Simulation summary

compound; case; theory; remark; adsorption energy before reaction (negative if bound) [eV]; reaction energy (from the separated reactants to the product) [eV]
Cl-terminated Si(100)-(2×1), one Cl per dimer atom; "etch step (*Si)2SiCl2 + HCl(g) → (*Si)SiCl3 + *SiH (HCl breaking the Si-Si back bond; once the site has reacted with 1 HCl), 1.18 nm² slab cell"; HSE06-D3(BJ)//r2SCAN+rVV10; "not checked against measurements; includes the strain of a crowded layer"; -0.20; -0.48